According to DFT (r2SCAN), BaTiO3 (barium titanate) (P4mm) (tetragonal perovskite structure, in tension along [110], other stresses relaxed) (remark: in r2SCAN the structure is unstable, or nearly so, even before it's strained) has a length of the most stretched Ba–O bond at 42.5% tensile strain of 4.002 Å, a length of the most stretched Ba–O bond at 45% tensile strain of 4.072 Å, a length of the most stretched Ba–O bond at 47.5% tensile strain of 4.142 Å, a length of the most stretched Ba–O bond at 50% tensile strain of 4.212 Å and a length of the most stretched Ba–O bond at 52.5% tensile strain of 4.283 Å.